Computed values

two-atom system of uncharged Mo and Ag in free space, lowest state found, classical two-body scattering using the repulsive portion of V(R), COM collision energy by scalar-relativistic PBE0 (remark: not checked against measurements) → momentum transfer cross-section σ<sub>mt</sub> at a collision energy of 100 eV 4.86 Å², momentum transfer cross-section σ<sub>mt</sub> at a collision energy of 300 eV 3.11 Å², momentum transfer cross-section σ<sub>mt</sub> at a collision energy of 1000 eV 1.81 Å², momentum transfer cross-section σ<sub>mt</sub> at a collision energy of 3000 eV 0.981 Å²
an isolated pair of neutral Ga and Ta atoms, lowest electronic state found, classical scattering by the repulsive part of the potential, by centre-of-mass energy by scalar-relativistic Hartree-Fock (remark: not checked against measurements) → momentum transfer cross-section σ<sub>mt</sub> at a collision energy of 100 eV 4.57 Å², momentum transfer cross-section σ<sub>mt</sub> at a collision energy of 300 eV 2.87 Å², momentum transfer cross-section σ<sub>mt</sub> at a collision energy of 1000 eV 1.63 Å², momentum transfer cross-section σ<sub>mt</sub> at a collision energy of 3000 eV 0.918 Å²
an isolated pair of neutral Al and W atoms, lowest electronic state found, classical scattering by the repulsive part of the potential, by centre-of-mass energy by scalar-relativistic PBE0 (remark: not checked against measurements) → momentum transfer cross-section σ<sub>mt</sub> at a collision energy of 100 eV 3.90 Å², momentum transfer cross-section σ<sub>mt</sub> at a collision energy of 300 eV 2.36 Å², momentum transfer cross-section σ<sub>mt</sub> at a collision energy of 1000 eV 1.20 Å², momentum transfer cross-section σ<sub>mt</sub> at a collision energy of 3000 eV 0.609 Å²
two-atom system of uncharged Sb and Au in free space, lowest state found, classical two-body scattering using the repulsive portion of V(R), COM collision energy by scalar-relativistic r2SCAN (remark: not checked against measurements) → momentum transfer cross-section σ<sub>mt</sub> at a collision energy of 100 eV 5.76 Å², momentum transfer cross-section σ<sub>mt</sub> at a collision energy of 300 eV 3.85 Å², momentum transfer cross-section σ<sub>mt</sub> at a collision energy of 1000 eV 2.22 Å², momentum transfer cross-section σ<sub>mt</sub> at a collision energy of 3000 eV 1.25 Å²
two-atom system of uncharged Na and Ta in free space, lowest state found, classical two-body scattering using the repulsive portion of V(R), COM collision energy by scalar-relativistic PBE0 (remark: not checked against measurements) → momentum transfer cross-section σ<sub>mt</sub> at a collision energy of 100 eV 3.60 Å², momentum transfer cross-section σ<sub>mt</sub> at a collision energy of 300 eV 2.08 Å², momentum transfer cross-section σ<sub>mt</sub> at a collision energy of 1000 eV 1.08 Å², momentum transfer cross-section σ<sub>mt</sub> at a collision energy of 3000 eV 0.541 Å²
two-atom system of uncharged Cu and Os in free space, lowest state found, classical two-body scattering using the repulsive portion of V(R), COM collision energy by scalar-relativistic CCSD(T) (remark: not checked against measurements; less sure, as one determinant describes the pair poorly) → momentum transfer cross-section σ<sub>mt</sub> at a collision energy of 100 eV 4.24 Å²
two-atom system of uncharged Ar and Sb in free space, lowest state found, classical two-body scattering using the repulsive portion of V(R), COM collision energy by scalar-relativistic ωB97M-V (remark: not checked against measurements) → momentum transfer cross-section σ<sub>mt</sub> at a collision energy of 100 eV 4.72 Å², momentum transfer cross-section σ<sub>mt</sub> at a collision energy of 300 eV 2.76 Å², momentum transfer cross-section σ<sub>mt</sub> at a collision energy of 1000 eV 1.40 Å², momentum transfer cross-section σ<sub>mt</sub> at a collision energy of 3000 eV 0.682 Å²
an isolated pair of neutral Si and Os atoms, lowest electronic state found, classical scattering by the repulsive part of the potential, by centre-of-mass energy by scalar-relativistic CCSD(T) (remark: not checked against measurements) → momentum transfer cross-section σ<sub>mt</sub> at a collision energy of 100 eV 3.89 Å², momentum transfer cross-section σ<sub>mt</sub> at a collision energy of 300 eV 2.43 Å²
two-atom system of uncharged O and Pd in free space, lowest state found, classical two-body scattering using the repulsive portion of V(R), COM collision energy by scalar-relativistic CCSD(T) (remark: not checked against measurements) → momentum transfer cross-section σ<sub>mt</sub> at a collision energy of 100 eV 2.63 Å², momentum transfer cross-section σ<sub>mt</sub> at a collision energy of 300 eV 1.59 Å², momentum transfer cross-section σ<sub>mt</sub> at a collision energy of 1000 eV 0.827 Å²
two-atom system of uncharged Kr and Mo in free space, lowest state found, classical two-body scattering using the repulsive portion of V(R), COM collision energy by scalar-relativistic Hartree-Fock (remark: not checked against measurements) → momentum transfer cross-section σ<sub>mt</sub> at a collision energy of 100 eV 5.06 Å², momentum transfer cross-section σ<sub>mt</sub> at a collision energy of 300 eV 3.09 Å², momentum transfer cross-section σ<sub>mt</sub> at a collision energy of 1000 eV 1.62 Å², momentum transfer cross-section σ<sub>mt</sub> at a collision energy of 3000 eV 0.843 Å²
an isolated pair of neutral Kr and Zr atoms, lowest electronic state found, classical scattering by the repulsive part of the potential, by centre-of-mass energy by scalar-relativistic r2SCAN (remark: not checked against measurements) → momentum transfer cross-section σ<sub>mt</sub> at a collision energy of 100 eV 5.06 Å², momentum transfer cross-section σ<sub>mt</sub> at a collision energy of 300 eV 3.06 Å², momentum transfer cross-section σ<sub>mt</sub> at a collision energy of 1000 eV 1.58 Å², momentum transfer cross-section σ<sub>mt</sub> at a collision energy of 3000 eV 0.827 Å²
two-atom system of uncharged C and Tl in free space, lowest state found, classical two-body scattering using the repulsive portion of V(R), COM collision energy by scalar-relativistic LDA (remark: not checked against measurements) → momentum transfer cross-section σ<sub>mt</sub> at a collision energy of 100 eV 2.89 Å², momentum transfer cross-section σ<sub>mt</sub> at a collision energy of 300 eV 1.72 Å², momentum transfer cross-section σ<sub>mt</sub> at a collision energy of 1000 eV 0.867 Å², momentum transfer cross-section σ<sub>mt</sub> at a collision energy of 3000 eV 0.402 Å²
an isolated pair of neutral O and Ge atoms, lowest electronic state found, classical scattering by the repulsive part of the potential, by centre-of-mass energy by scalar-relativistic LDA (remark: not checked against measurements) → momentum transfer cross-section σ<sub>mt</sub> at a collision energy of 100 eV 2.37 Å², momentum transfer cross-section σ<sub>mt</sub> at a collision energy of 300 eV 1.39 Å², momentum transfer cross-section σ<sub>mt</sub> at a collision energy of 1000 eV 0.654 Å², momentum transfer cross-section σ<sub>mt</sub> at a collision energy of 3000 eV 0.295 Å²
two-atom system of uncharged Ga and Au in free space, lowest state found, classical two-body scattering using the repulsive portion of V(R), COM collision energy by scalar-relativistic PBE0 (remark: not checked against measurements) → momentum transfer cross-section σ<sub>mt</sub> at a collision energy of 100 eV 4.72 Å², momentum transfer cross-section σ<sub>mt</sub> at a collision energy of 300 eV 3.07 Å², momentum transfer cross-section σ<sub>mt</sub> at a collision energy of 1000 eV 1.72 Å², momentum transfer cross-section σ<sub>mt</sub> at a collision energy of 3000 eV 0.962 Å²
homonuclear pair of neutral zirconium atoms in isolation, lowest state found, classical two-body scattering using the repulsive portion of V(R), COM collision energy by scalar-relativistic PBE0 (remark: not checked against measurements) → momentum transfer cross-section σ<sub>mt</sub> at a collision energy of 100 eV 4.72 Å², momentum transfer cross-section σ<sub>mt</sub> at a collision energy of 300 eV 3.07 Å², momentum transfer cross-section σ<sub>mt</sub> at a collision energy of 1000 eV 1.68 Å², momentum transfer cross-section σ<sub>mt</sub> at a collision energy of 3000 eV 0.868 Å²
two-atom system of uncharged Co and Zn in free space, lowest state found, classical two-body scattering using the repulsive portion of V(R), COM collision energy by scalar-relativistic MP2 (remark: not checked against measurements; less sure, as one determinant describes the pair poorly) → momentum transfer cross-section σ<sub>mt</sub> at a collision energy of 100 eV 3.46 Å², momentum transfer cross-section σ<sub>mt</sub> at a collision energy of 300 eV 2.15 Å²
two-atom system of uncharged Se and Zr in free space, lowest state found, classical two-body scattering using the repulsive portion of V(R), COM collision energy by scalar-relativistic CCSD(T) (remark: not checked against measurements; less sure, as one determinant describes the pair poorly) → momentum transfer cross-section σ<sub>mt</sub> at a collision energy of 100 eV 4.69 Å², momentum transfer cross-section σ<sub>mt</sub> at a collision energy of 300 eV 2.87 Å², momentum transfer cross-section σ<sub>mt</sub> at a collision energy of 1000 eV 1.50 Å², momentum transfer cross-section σ<sub>mt</sub> at a collision energy of 3000 eV 0.803 Å²
two-atom system of uncharged F and Rb in free space, lowest state found, classical two-body scattering using the repulsive portion of V(R), COM collision energy by scalar-relativistic MP2 (remark: not checked against measurements) → momentum transfer cross-section σ<sub>mt</sub> at a collision energy of 100 eV 2.76 Å², momentum transfer cross-section σ<sub>mt</sub> at a collision energy of 300 eV 1.66 Å², momentum transfer cross-section σ<sub>mt</sub> at a collision energy of 1000 eV 0.811 Å², momentum transfer cross-section σ<sub>mt</sub> at a collision energy of 3000 eV 0.363 Å²
two-atom system of uncharged Zn and Ta in free space, lowest state found, classical two-body scattering using the repulsive portion of V(R), COM collision energy by scalar-relativistic LDA (remark: not checked against measurements) → momentum transfer cross-section σ<sub>mt</sub> at a collision energy of 100 eV 4.29 Å², momentum transfer cross-section σ<sub>mt</sub> at a collision energy of 300 eV 2.76 Å², momentum transfer cross-section σ<sub>mt</sub> at a collision energy of 1000 eV 1.60 Å², momentum transfer cross-section σ<sub>mt</sub> at a collision energy of 3000 eV 0.901 Å²
two-atom system of uncharged Cu and W in free space, lowest state found, classical two-body scattering using the repulsive portion of V(R), COM collision energy by scalar-relativistic ωB97M-V (remark: not checked against measurements) → momentum transfer cross-section σ<sub>mt</sub> at a collision energy of 100 eV 4.17 Å², momentum transfer cross-section σ<sub>mt</sub> at a collision energy of 300 eV 2.71 Å², momentum transfer cross-section σ<sub>mt</sub> at a collision energy of 1000 eV 1.58 Å², momentum transfer cross-section σ<sub>mt</sub> at a collision energy of 3000 eV 0.895 Å²
an isolated pair of neutral F and Hg atoms, lowest electronic state found, classical scattering by the repulsive part of the potential, by centre-of-mass energy by scalar-relativistic ωB97M-V (remark: not checked against measurements) → momentum transfer cross-section σ<sub>mt</sub> at a collision energy of 100 eV 3.37 Å², momentum transfer cross-section σ<sub>mt</sub> at a collision energy of 300 eV 2.05 Å², momentum transfer cross-section σ<sub>mt</sub> at a collision energy of 1000 eV 1.06 Å², momentum transfer cross-section σ<sub>mt</sub> at a collision energy of 3000 eV 0.519 Å²
two-atom system of uncharged Lu and Tl in free space, lowest state found, classical two-body scattering using the repulsive portion of V(R), COM collision energy by scalar-relativistic CCSD(T) (remark: not checked against measurements) → momentum transfer cross-section σ<sub>mt</sub> at a collision energy of 100 eV 5.81 Å², momentum transfer cross-section σ<sub>mt</sub> at a collision energy of 300 eV 3.76 Å²
two-atom system of uncharged I and Bi in free space, lowest state found, classical two-body scattering using the repulsive portion of V(R), COM collision energy by scalar-relativistic CCSD(T) (remark: not checked against measurements) → momentum transfer cross-section σ<sub>mt</sub> at a collision energy of 100 eV 6.44 Å², momentum transfer cross-section σ<sub>mt</sub> at a collision energy of 300 eV 4.15 Å²
an isolated pair of neutral O and Sb atoms, lowest electronic state found, classical scattering by the repulsive part of the potential, by centre-of-mass energy by scalar-relativistic MP2 (remark: not checked against measurements) → momentum transfer cross-section σ<sub>mt</sub> at a collision energy of 100 eV 3.13 Å², momentum transfer cross-section σ<sub>mt</sub> at a collision energy of 300 eV 1.85 Å², momentum transfer cross-section σ<sub>mt</sub> at a collision energy of 1000 eV 0.904 Å², momentum transfer cross-section σ<sub>mt</sub> at a collision energy of 3000 eV 0.411 Å²
two-atom system of uncharged Xe and Ir in free space, lowest state found, classical two-body scattering using the repulsive portion of V(R), COM collision energy by scalar-relativistic ωB97M-V (remark: not checked against measurements) → momentum transfer cross-section σ<sub>mt</sub> at a collision energy of 100 eV 5.80 Å², momentum transfer cross-section σ<sub>mt</sub> at a collision energy of 300 eV 3.85 Å², momentum transfer cross-section σ<sub>mt</sub> at a collision energy of 1000 eV 2.23 Å², momentum transfer cross-section σ<sub>mt</sub> at a collision energy of 3000 eV 1.26 Å²
two-atom system of uncharged Zn and In in free space, lowest state found, classical two-body scattering using the repulsive portion of V(R), COM collision energy by scalar-relativistic LDA (remark: not checked against measurements) → momentum transfer cross-section σ<sub>mt</sub> at a collision energy of 100 eV 4.40 Å², momentum transfer cross-section σ<sub>mt</sub> at a collision energy of 300 eV 2.83 Å², momentum transfer cross-section σ<sub>mt</sub> at a collision energy of 1000 eV 1.53 Å², momentum transfer cross-section σ<sub>mt</sub> at a collision energy of 3000 eV 0.814 Å²
two-atom system of uncharged S and V in free space, lowest state found, classical two-body scattering using the repulsive portion of V(R), COM collision energy by scalar-relativistic Hartree-Fock (remark: not checked against measurements) → momentum transfer cross-section σ<sub>mt</sub> at a collision energy of 100 eV 3.21 Å², momentum transfer cross-section σ<sub>mt</sub> at a collision energy of 300 eV 1.89 Å², momentum transfer cross-section σ<sub>mt</sub> at a collision energy of 1000 eV 0.896 Å², momentum transfer cross-section σ<sub>mt</sub> at a collision energy of 3000 eV 0.399 Å²
homonuclear pair of neutral niobium atoms in isolation, lowest state found, classical two-body scattering using the repulsive portion of V(R), COM collision energy by scalar-relativistic r2SCAN (remark: not checked against measurements) → momentum transfer cross-section σ<sub>mt</sub> at a collision energy of 100 eV 4.43 Å², momentum transfer cross-section σ<sub>mt</sub> at a collision energy of 300 eV 2.99 Å², momentum transfer cross-section σ<sub>mt</sub> at a collision energy of 1000 eV 1.71 Å², momentum transfer cross-section σ<sub>mt</sub> at a collision energy of 3000 eV 0.892 Å²
two-atom system of uncharged Na and Hf in free space, lowest state found, classical two-body scattering using the repulsive portion of V(R), COM collision energy by scalar-relativistic PBE0 (remark: not checked against measurements) → momentum transfer cross-section σ<sub>mt</sub> at a collision energy of 100 eV 3.59 Å², momentum transfer cross-section σ<sub>mt</sub> at a collision energy of 300 eV 2.07 Å², momentum transfer cross-section σ<sub>mt</sub> at a collision energy of 1000 eV 1.07 Å², momentum transfer cross-section σ<sub>mt</sub> at a collision energy of 3000 eV 0.535 Å²
two-atom system of uncharged N and Sn in free space, lowest state found, classical two-body scattering using the repulsive portion of V(R), COM collision energy by scalar-relativistic LDA (remark: not checked against measurements) → momentum transfer cross-section σ<sub>mt</sub> at a collision energy of 100 eV 2.88 Å², momentum transfer cross-section σ<sub>mt</sub> at a collision energy of 300 eV 1.67 Å², momentum transfer cross-section σ<sub>mt</sub> at a collision energy of 1000 eV 0.824 Å², momentum transfer cross-section σ<sub>mt</sub> at a collision energy of 3000 eV 0.367 Å²
an isolated pair of neutral C and Y atoms, lowest electronic state found, classical scattering by the repulsive part of the potential, by centre-of-mass energy by scalar-relativistic PBE0 (remark: not checked against measurements) → momentum transfer cross-section σ<sub>mt</sub> at a collision energy of 100 eV 2.48 Å², momentum transfer cross-section σ<sub>mt</sub> at a collision energy of 300 eV 1.45 Å², momentum transfer cross-section σ<sub>mt</sub> at a collision energy of 1000 eV 0.662 Å², momentum transfer cross-section σ<sub>mt</sub> at a collision energy of 3000 eV 0.285 Å²
two-atom system of uncharged P and Sr in free space, lowest state found, classical two-body scattering using the repulsive portion of V(R), COM collision energy by scalar-relativistic PBE0 (remark: not checked against measurements) → momentum transfer cross-section σ<sub>mt</sub> at a collision energy of 100 eV 4.02 Å², momentum transfer cross-section σ<sub>mt</sub> at a collision energy of 300 eV 2.34 Å², momentum transfer cross-section σ<sub>mt</sub> at a collision energy of 1000 eV 1.10 Å², momentum transfer cross-section σ<sub>mt</sub> at a collision energy of 3000 eV 0.521 Å²